Calculated properties

Crystal & Symmetry & Theory & Result \\
\hline
GeTa4C4Sn & I-4, No. 82 & PET-OMat-S (machine-learned potential) & Voigt–Reuss–Hill shear modulus 14.30 GPa; VRH Young's modulus 41.33 GPa; single-crystal elastic constant C11 160.2 GPa; single-crystal elastic constant C12 114.1 GPa; single-crystal elastic constant C13 111.7 GPa; single-crystal elastic constant C33 141.9 GPa \\
MgGeSe2 & P4/mmm, No. 123 & PBEsol & Voigt–Reuss–Hill shear modulus 43.59 GPa; VRH Young's modulus 107.2 GPa; single-crystal elastic constant C11 123.9 GPa; single-crystal elastic constant C12 54.15 GPa; single-crystal elastic constant C13 19.98 GPa; single-crystal elastic constant C33 160.3 GPa \\
MnFe2Al4 & R-3m & PET-OMat-S (machine-learned potential) & Voigt–Reuss–Hill shear modulus 45.41 GPa; VRH Young's modulus 121.4 GPa; single-crystal elastic constant C11 239.8 GPa; single-crystal elastic constant C12 88.23 GPa; single-crystal elastic constant C13 76.02 GPa; single-crystal elastic constant C33 173.1 GPa \\
RbZn4P3 & R-3m & PBEsol & Voigt–Reuss–Hill shear modulus 34.01 GPa; VRH Young's modulus 84.85 GPa; single-crystal elastic constant C11 126.6 GPa; single-crystal elastic constant C12 41.61 GPa; single-crystal elastic constant C13 23.22 GPa \\
Pd2PtFe5 & Cmmm, No. 65 & PET-OMat-S (machine-learned potential) & Voigt–Reuss–Hill shear modulus 55.54 GPa; VRH Young's modulus 147.7 GPa; VRH Poisson's ratio 0.330; polycrystalline longitudinal sound velocity 4.537 km/s; vt (polycrystal) 2.285 km/s; ΘD (elastic) 321.1 K \\
NbAu & Pnma, No. 62 & PET-OMat-S (machine-learned potential) & Voigt–Reuss–Hill shear modulus 54.94 GPa; VRH Young's modulus 149.0 GPa; VRH Poisson's ratio 0.356; polycrystalline longitudinal sound velocity 4.292 km/s; vt (polycrystal) 2.028 km/s; ΘD (elastic) 259.2 K \\
ScIn6GaN8 & P3m1 & SevenNet-0+D3(BJ) (machine-learned potential) & Voigt–Reuss–Hill shear modulus 47.35 GPa; VRH Young's modulus 126.7 GPa; single-crystal elastic constant C11 199.0 GPa; single-crystal elastic constant C12 104.4 GPa; single-crystal elastic constant C13 89.48 GPa; single-crystal elastic constant C33 210.6 GPa \\
Sr2AgBi & Pm-3m, No. 221 & PET-OMat-S (machine-learned potential) & Voigt–Reuss–Hill shear modulus 13.81 GPa; VRH Young's modulus 35.70 GPa; Γ-point frequency of the computational cell's topmost phonon branch 118.9 cm-1; E − E(Fm-3m ordering) 73.89 meV atom⁻¹; VRH Poisson's ratio 0.292; polycrystalline longitudinal sound velocity 2.765 km/s \\